First-principles data

| Formula | Space group | Functional | Result |
|---|---|---|---|
| Mg$_{2}$Cu$_{3}$SbO$_{6}$ | P6$_{3}$/mcm | r2SCAN+U | volume 11.9 Å³ per atom |
| MoW$_{2}$MgN$_{6}$ | R3m | AFQMC on the volume (with the RPA's size correction and r2SCAN's curve) | volume by AFQMC 9.54 Å³ per atom; bulk modulus by AFQMC 323 GPa |
| Al4Nb3O13F | P3 | G₀W₀@r2SCAN | computed excess of the least direct gap over the band gap by G0W0, before the exciton 0.10 eV |
| Fe$_{9}$Mn$_{3}$O$_{16}$ | P$\bar{4}$m2 | r2SCAN+U | bulk modulus 173 GPa |
| Re$_{6}$W$_{2}$Zr$_{3}$Hf | P3m1 | r2SCAN | magnetic moment 0.00 μB per atom |
| Ca4NiO5 | P-3m1 | r2SCAN+U | density 3.90 g/cm³; energy above competing phases 55 meV/atom |
| MnNdAsTe | Pmmn | r2SCAN+rVV10 | volume 26.4 Å³ per atom |
| ScAsF$_{8}$ | P$\bar{1}$ | r2SCAN+rVV10 | density 3.40 g/cm³; energy above competing phases -24 meV/atom; cohesive energy 4.52 eV/atom |